Task: estimate the LAK + Landauer transport result for the Σ59 (7-13)[11-2] symmetric tilt grain boundary in CsCl-type NiAl (remark: the same calculation in r2SCAN missed its lab check on pure metals' clean boundaries).
Answer: specific resistance 0.737 fΩ m², mean electron reflection probability 42.7 % and Landauer conductance per area 0.5793 ×10¹⁵ S/m²

Task: estimate the PBEsol + Landauer transport result for the extrinsic stacking fault on (1 1 1) with displacement vector 1/6[1 1 -2] on each of two planes in fcc Ir (remark: the same calculation in r2SCAN missed its lab check).
Answer: specific resistance 0.106 fΩ m², mean electron reflection probability 16.8 % and Landauer conductance per area 1.594 ×10¹⁵ S/m²